| formula | case | functional | remark | Zr 3d5/2 core-level shift with respect to the substrate line [eV] |
|---|---|---|---|---|
| hydroxylated monoclinic ZrO2(-111) surface (4.5 bridging OH/nm²) | surface Zr atom (bonded to 6 O, and to F of the adsorbate; 1.5 Å below the adsorbate-free surface's top heavy atom) beside intact adsorbed ClF3, at a coverage of 0.75/nm² | HSE06 ΔSCF on r2SCAN+rVV10 geometries | its lab check passed, but had no case like this; at best metastable, as a reacted form is lower; less sure for a transition metal in a compound | -0.05 |